{"formula": "(010) CaMg5Sn6 surface", "sg": "#12", "case": "t_film = 7.2 Å", "xc": "MACE-MPA-0 (machine-learned potential)", "remark": "doubtful", "surface energy [J/m2]": 0.53}
{"formula": "SrLaSi3", "sg": "Cmcm", "case": "neutral Si interstitial, 30-atom cell, from the pure elements", "xc": "HSE06", "remark": "doubtful: it includes the strain energy of another functional's geometry", "formation energy [eV]": 2.58}
{"formula": "Sr2Mg4Sn3Bi", "sg": "P-4m2", "case": "neutral Mg-on-Sn antisite (5-fold site), 30-atom cell, from the pure elements", "xc": "PBEsol", "formation energy [eV]": 2.09}
{"formula": "Hf4ZrRh", "sg": "#123", "case": "yttrium-for-hafnium substitution (12-fold site), 25% Y doping", "xc": "LDA (VWN)", "density of states within about 0.4 eV of the Fermi level [states/eV per atom]": 1.302}